Formula; Space group; Functional; Wavelength of the dip in R(λ) [nm]; Reflectivity at the dip wavelength [%]
Fe5Co2; I4/mmm; r2SCAN; 420; 50
Ca4RhAu2; R-3m; r2SCAN; 740; 55
In2Se; P-3m1; r2SCAN+rVV10; 420; 55
Na4P3; Cmcm; r2SCAN; 600; 15
Nb2Pd9Bi; P4/mmm; r2SCAN; 480; 57
NiGa3; Pnma; r2SCAN; 420; 59
PdAlO2; R-3m; r2SCAN; 500; 28
ZrFe4Zn; F-43m; r2SCAN; 450; 46